DFT results

rSCAN run on NbIr2 (Cmcm) finished: electronic density of states near the Fermi level (within about 0.2 eV) = 0.705 states/eV per atom
r²SCAN run on Ca2Zr2PbGeO10 (P1) finished: highest zone-center phonon frequency of the computed cell = 808.7 1/cm
B3LYP run on gadolinium oxide fluoride (P4/nmm) finished: maximum spin magnetic moment on a single atom = 6.843 Bohr magnetons
HSE run on L12 TiPt3, -2% axial strain in the [111] direction finished: computed energy gap = 0.0 eV
r²SCAN run on Cs2KRbAu4Se4 (Imm2) finished: effective mass of electrons = 0.42 m0
HSE run on AuPdSb (F-43m) finished: computed energy gap = 0.0 eV
r²SCAN+D3(BJ) run on 2H-niobium(IV) selenide (P63/mmc), (0001)-plane biaxial strain: +1.5% finished: εzz (z normal to the (0001) plane) = -0.776 %
r²SCAN run on SnGeSe4 (C2), -2% axial strain in the [100] direction finished: lowest zone-centre optic mode frequency (negative when imaginary) = 49.97 1/cm
HSE run on VPd2Au (P4/mmm), +1.5% axial strain in the [100] direction finished: electronic density of states near the Fermi level (within about 0.2 eV) = 0.678 states/eV per atom, average vF = 4.636 10⁵ m/s, E_strain = 0.820 meV/atom, stress along the uniaxial loading direction (positive for tension) = 1.977 GPa
r²SCAN run on SrTaN2 (R-3m), cell parameters taken from CaTaN2 finished: electronic density of states near the Fermi level (within about 0.2 eV) = 0.321 states/eV per atom, average vF = 6.000 10⁵ m/s
MACE-MPA-0+D3(BJ) (machine-learned potential) run on MgIn2SnAs4 (I-42m), at p = 0.5 GPa finished: lowest zone-centre optic mode frequency (negative when imaginary) = 46.62 1/cm
GGA-PBEsol run on Ca2ScIO6 (R3) finished: Hill shear modulus = 54.91 GPa, Young's modulus E in the Hill approximation = 144.5 GPa, C11 = 242.8 GPa, C12 = 119.0 GPa, C13 = 98.28 GPa
HSE run on Y2IrGa3 (Cm) finished: computed energy gap = 0.0 eV
HSE run on HgZnSe2 (Cm), at p = 4 GPa finished: computed smallest valence-to-conduction band gap at the same k-point = 1.088 eV
HLE16 run on tin(IV) sulfide (Fd-3m) finished: computed energy gap = 1.8 eV; vs measured: SnS2 (hexagonal, P-3m1): band gap 2.3 eV
optB86b-vdW run on Mg2BeS3 (Cc) finished: computed energy gap = 3.4 eV
r²SCAN run on ZrTi2TaGe2 (P4mm) finished: unit cell dimension a = 3.722 Å, unit cell dimension c = 7.391 Å, crystal density = 8.322 g/cm³, mean distance to the closest neighbouring atom = 2.681 Å
PET-OMat-S (machine-learned potential) run on MgCuO2 (Cmme) finished: V/N = 10 Å^3/atom
PET-OMAD-S (machine-learned potential) run on CSi5 (Cmc21) finished: V/N = 18 Å^3/atom
GGA-PBEsol run on Rb3Tl2InO6 (C2/m) finished: Debye temperature ΘD from the average sound velocity = 289.6 K
DFT-LDA run on V6AlSn (Amm2) finished: electronic density of states near the Fermi level (within about 0.2 eV) = 0.851 states/eV per atom
mTASK run on Al5NAs2PSb (Cm) (remark: doubtful: so small a gap may close between the k-points) finished: computed energy gap = 0.1 eV
rev-vdW-DF2 run on Cs4AgAuPAs (Cm) finished: computed energy gap = 0.9 eV
PET-MAD-S 1.6+D3(BJ) (machine-learned potential) run on MgCd2ZnO4 (Pmm2) finished: V/N = 14 Å^3/atom